First-principles data

[DFT (PBEsol)] Mn₂CaCs₂Te₄ [C2/m], +1.6% biaxial strain in the (010) plane (remark: doubtful): me* = 3.62 mₑ
[LDA+SOC] V₂TaSi₆ [C222], at 5 GPa: computed energy gap = 0.00 eV
[DFT (PBEsol)] GaCu₂Ca [R-3m]: stiffness matrix element C13 = 19.13 GPa, stiffness matrix element C33 = 82.77 GPa, stiffness matrix element C44 = 16.85 GPa, νH = 0.273, longitudinal acoustic velocity (polycrystalline average) = 4.494 km s⁻¹, polycrystalline transverse sound velocity = 2.513 km s⁻¹
[r2SCAN+rVV10] Al₂NiRu₄Ta [R-3m]: atomic volume = 13.5 Å³/atom
[r2SCAN+D3(BJ)] NbS2 [C2/m] (remark: doubtful: the cell's symmetry or starting geometry may have kept it from a lower structure): crystal density = 4.524 g cm⁻³, mean NN distance = 2.471 Å, a = 5.830 Å, b = 3.366 Å, c lattice constant = 5.874 Å, cell angle beta (conventional cell) = 90.08 ° [measured: NbS2 (R3m): density 4.54 g/cm³]
[DFT (r2SCAN)] Ti₂WCr₃C₆ [C2/m], -4.5% uniaxial strain along [010], other dimensions held: net magnetic moment μ = 0.48 μB/atom
[hybrid DFT (HSE06)] Cu₃Ni₄Co [Cmmm] (remark: doubtful: it relaxed to a cell whose proportions differ from the given one's by over 8%): atomic volume = 11.9 Å³/atom
[DFT (r2SCAN)] thoreaulite (SnTa₂O₆), +2% uniaxial strain along [010]: E(ε) − E(0) = 2.520 meV/atom, uniaxial tensile stress (negative in compression) = 3.162 GPa
[r2SCAN+D3(BJ)] GaIn₂Te₂S [P4mm], at 2 GPa: spectral reflectance at 589 nm = 33.87 %, optical constant n at 589 nm = 2.795, 589 nm extinction coefficient = 1.583, optical constant n at 193 nm = 1.234, 193 nm extinction coefficient = 2.214
[DFT (r2SCAN)] Ni7AgIn4 [Imm2], at 2.5 GPa: a = 4.309 Å, b = 10.50 Å, c lattice constant = 7.485 Å, crystal density = 9.592 g cm⁻³, mean NN distance = 2.500 Å, distance from nickel to the closest atom in its first coordination shell = 2.400 Å
[hybrid DFT (HSE06)] InAuSr₂ [Amm2]: formation enthalpy = -0.54 eV/atom
[optB88-vdW] Pd₂PtSe₆ [C2/m] (remark: doubtful: it includes the strain energy of another functional's geometry): formation enthalpy = -0.28 eV/atom
[PET-OMat-S (machine-learned potential)] Cr2Cu5Ni [I4/mmm]: formation enthalpy = 0.21 eV/atom
[DFT (LDA)] Sn₂Fe₃Ge [P6/mmm], spins parallel: atomic volume = 15.8 Å³/atom
[r2SCAN+D3(BJ)] ScICl [P1], +1.5% biaxial strain in the (001) plane: distance from chlorine to the furthest atom in its first coordination sphere = 2.687 Å
[DFT (PBEsol)] Y4CoCuS2 [Amm2], -1.5% biaxial strain in the (001) plane: atomic volume = 19.9 Å³/atom